{"formula": "free pair of neutral oxygen and gold atoms", "case": "lowest electronic state identified", "xc": "scalar-relativistic r2SCAN", "energy of the highest occupied orbital at an internuclear distance of 0.2 Å [eV]": -3.74, "energy of the highest occupied orbital at an internuclear distance of 0.25 Å [eV]": -3.51, "energy of the highest occupied orbital at an internuclear distance of 0.3 Å [eV]": -6.03, "energy of the highest occupied orbital at an internuclear distance of 0.35 Å [eV]": -6.54, "energy of the highest occupied orbital at an internuclear distance of 0.4 Å [eV]": -6.31, "energy of the highest occupied orbital at an internuclear distance of 0.45 Å [eV]": -5.99}
{"formula": "InGaZnO₄ with an amorphous structure", "case": "13 O atoms (those within 4 Å of the defect) at an O vacancy (charge 0; the missing O was bonded to 1 In and 3 Zn; nearest metals In at 1.6 Å, Zn at 1.8 Å, Zn at 2.2 Å, Zn at 2.6 Å and In at 3.2 Å)", "xc": "r2SCAN meta-GGA", "remark": "not checked against measurements; a learned potential made the glass", "initial-state contribution to the mean oxygen 1s binding-energy shift from the same atoms in the absence of the defect [eV]": 0.07}
{"formula": "clean cobalt (0001) versus OH-terminated amorphous SiO₂ (4.1 OH/nm²)", "case": "initial uptake of HfCl4 after the inhibitor bis(dimethylamino)dimethylsilane (100 Pa; a full layer wherever it stays), gas-phase precursor at a pressure of 10 Pa", "xc": "transition-state theory on rev-vdW-DF2//r2SCAN+rVV10 (no better than guessing on published processes)", "remark": "this method missed its lab check on sticking probabilities; first steps on ideal surfaces, not a film's selectivity; one patch of a glass that a learned potential made; the slab has a lower form; this approach missed its lab check on selectivity; uptake on Co(0001) may be too high; uptake on SiO2 is rough", "log10 of the uptake selectivity for Co(0001) over SiO₂ (ratio of rates) at 150 °C": 1.6, "log10 of the uptake selectivity for Co(0001) over SiO₂ (ratio of rates) at 250 °C": 2.2}
{"formula": "gas-phase dissociative ionization e⁻ + Al(C5Me5)Me2 → AlMe2⁺ + C5Me5 + 2 e⁻", "xc": "PBE0-D3(BJ)//ωB97X-D3(BJ)", "remark": "not checked against measurements", "thermochemical threshold Eth(0 K) [eV]": 9.34}
{"formula": "pristine (1̄11) facet of m-ZrO₂", "case": "surface Zr atom (bonded to 6 O, and to N of the adsorbate; 0.8 Å below the adsorbate-free surface's top heavy atom) beside intact adsorbed SiMe3(NMe2), at a coverage of 0.75/nm²", "xc": "PBEsol ΔSCF on r2SCAN+rVV10 geometries", "remark": "its lab check passed, but had no case like this; less sure for a transition metal in a compound", "Zr 3d5/2 chemical shift referenced to the substrate's own Zr 3d5/2 line [eV]": -0.12}
{"formula": "NHNH adsorbed on Ru(0001) precovered with 9.8 F per nm²", "case": "1.02 nm² cell", "xc": "rev-vdW-DF2", "remark": "this method missed its lab check on clean surfaces", "binding energy to the surface (negative if bound) [eV]": -2.41, "ΔE_ads relative to the clean surface (positive = weaker adsorption) [eV]": 0.20}
{"formula": "breakup of the free negative ion IrCl⁻ into atomic iridium and Cl⁻", "xc": "ωB97M-V//ωB97X-D3(BJ)", "remark": "not checked against measurements; includes a large, rough spin-orbit shift; a ground state's spin is unsure", "dissociation energy (T = 0 K) [eV]": 1.77}
{"formula": "amorphous SiBCN with 8% H (modelled as Si28B24N54C8H10)", "case": "reaction B-N + H2 → B-H + H-N of one molecule with one B-N bond, at one 1.4 Å bond picked as typical, with the attacked B bonded to 2 N and 1 C, and the leaving N to 1 H, 1 B and 1 Si at angles of 120° and 123° to the bond", "xc": "r2SCAN+rVV10", "remark": "the glass is a bond-switching model; this glass's gap and easiest reactions may be those of defects; the attacked bond doesn't fully break", "ΔE_ZPE at the TS (vs. free gas + empty glass) [eV]": 0.10, "zero-point contribution to the energy of reaction (referenced to the isolated molecule and pristine glass) [eV]": 0.31}